DFT results

At the r2SCAN+U level, huntite-type NdFe₃(BO₃)₄ (temperature: 600 K) shows an intragrain lattice thermal conductivity along a for a grain size of 100 nm of 2.1 W/mK, a lattice thermal conductivity along the b axis within a single 100 nm grain of 2.1 W/mK and a single-grain lattice thermal conductivity κ$_l$ (c axis, 100 nm grain) of 1.8 W/mK. According to r2SCAN+rVV10, PrKSiS$_4$ in No. 4 (at T = 600 K) has an intragrain lattice thermal conductivity along a for a grain size of 100 nm of 0.55 W/mK, a lattice thermal conductivity along the b axis within a single 100 nm grain of 0.62 W/mK and a single-grain lattice thermal conductivity κ$_l$ (c axis, 100 nm grain) of 0.38 W/mK. According to DFT-r2SCAN, Sr2YCu2GaO7 in Ima2 (at 600 K) has an intragrain lattice thermal conductivity along a for a grain size of 100 nm of 1.2 W/mK, a lattice thermal conductivity along the b axis within a single 100 nm grain of 1.9 W/mK and a single-grain lattice thermal conductivity κ$_l$ (c axis, 100 nm grain) of 2.1 W/mK. At the DFT-r2SCAN level, Ni$_2$Ti$_2$GeSb in No. 122 (at T = 300 K) (remark: metallic, and in good metals electrons carry most of the heat; the lattice part leaves out scattering by electrons, so may be too high) shows an intragrain lattice thermal conductivity along a for a grain size of 100 nm of 6.0 W/mK, a lattice thermal conductivity along the b axis within a single 100 nm grain of 6.0 W/mK and a single-grain lattice thermal conductivity κ$_l$ (c axis, 100 nm grain) of 5.6 W/mK.